Computed values

A (123̄2) slab of rhombohedral CsGeH₃ (R3m) was studied in r²SCAN+rVV10, where its surface energy σ equals 0.2 J/m². Within r2SCAN, a (100) slab of orthorhombic Al₂GaP₃ (Amm2) is found to have a surface energy σ of 0.8 J/m². The (10-2) surface of PbS5 (P21/m) was studied in r²SCAN+rVV10, where its surface energy σ equals 0.2 J/m². A (114) slab of tetragonal Be₃Ru (I4/mmm) was studied in r2SCAN, where its surface energy σ equals 2.7 J/m². Within r2SCAN, the (001) surface of TiTaO3N (P21) is found to have a surface energy σ of 1.3 J/m². Within r²SCAN+rVV10, the (10-11) surface of AsPO4 (R3) (remark: may be polar) is found to have a surface energy σ of 1.8 J/m². A (112̄0) slab of rhombohedral Tc₃H (R3̄c) was studied in r2SCAN, where its surface energy σ equals 2.7 J/m². The (0001) surface of Y3InN2 (P63/mmc) was studied in r2SCAN, where its surface energy σ equals 1.5 J/m². Within r2SCAN, a (310) slab of cubic Al₄ZnMgS₈ (F4̄3m) is found to have a surface energy σ of 0.7 J/m². Within r2SCAN, a (102) slab of tetragonal SnScTe (P4/nmm) is found to have a surface energy σ of 0.4 J/m². Within r2SCAN, the (210) surface of Nb2Ni (P42/mnm) is found to have a surface energy σ of 2.7 J/m². A (011̄8) slab of rhombohedral PdOsZrHfSb₂ (R3m) was studied in PBEsol (remark: may be polar), where its surface energy σ equals 1.8 J/m². Within r2SCAN, the (100) surface of MgZnTe2 (Pna21) is found to have a surface energy σ of 0.3 J/m². A (011̄8) slab of rhombohedral Al₂IrRu₂CoTi₂ (R3m) (no spin) was studied in PBEsol, where its surface energy σ equals 2.8 J/m². In experiments on CaO (Fm-3m), the mean surface energy is 1.37 J/m² (powder, 296 K, surface enthalpy from heat of solution, heat of dissolution). A (0001) slab of hexagonal CaO (P6₃/mmc) was studied in r2SCAN, where its surface energy σ equals 0.7 J/m². Within r2SCAN, a (114) slab of monoclinic BaSeF (C2/m) is found to have a surface energy σ of 0.3 J/m². Within r2SCAN, a (001) slab of tetragonal In₃CuPd₂Ti₃Li₂ (I4̄m2) (remark: may be polar) is found to have a surface energy σ of 1.6 J/m². Within r2SCAN, a (001) slab of monoclinic VPtB₅P₆O₂₆ (P2) (remark: may be polar) is found to have a surface energy σ of 1.2 J/m². Within r2SCAN, a (112̄2) slab of trigonal Cu₂NdBS₄ (P3₁21) is found to have a surface energy σ of 0.6 J/m². A (0001) slab of hexagonal Al₈Ti₅B₂₆ (P6/mmm) was studied in r2SCAN, where its surface energy σ equals 1.1 J/m². Within r2SCAN, the (100) surface of Y2Au6Cd (Fmmm) is found to have a surface energy σ of 0.9 J/m². Within r²SCAN+rVV10, a (100) slab of monoclinic In₁₁YN₁₂ (Cm) is found to have a surface energy σ of 1.6 J/m². A (0001) slab of hexagonal TaDyB₄ (P6/mmm) was studied in r2SCAN, where its surface energy σ equals 2.8 J/m². Within r²SCAN+rVV10, a (0001) slab of trigonal Sn₃PtSe₄S₄ (P3̄m1) is found to have a surface energy σ of 0.1 J/m².